Calculated properties

- barium zincate [P3₁21], (01-12) surface, outermost layer O, subsurface O and Zn: r2SCAN outward displacement of the outermost O atoms relative to the slab centre -0.29 Å
- L12 AgCu₃ [Pm-3m]: r2SCAN formation enthalpy 0.10 eV/atom